First-principles data

LuTi₂Al₂Ga₂ (Imm2); r²SCAN; mean separation ⟨d⟩ between aluminum and its 9 closest neighbors: 2.786 angstrom